Computed values

BiSbSe3 (R3m) was studied in r²SCAN+D4, where its volume per atom equals 28.2 Å3/atom.

Within DFT-PBE, Mn2NBr (R-3m) (remark: not the ground state) is found to have a total magnetic moment per atom of 1.40 μB/atom.

MnFeAlAs (P21) (-1% uniaxial strain along [100]) was studied in LAK, where its calculated E_gap equals 0.00 eV.

CdGeO3 (R-3c) (biaxially strained by -1% in the (0001) plane) was studied in DFT-PBEsol, where its lowest q = 0 optical phonon frequency ν_opt (minus sign if imaginary) equals 51.05 1/cm.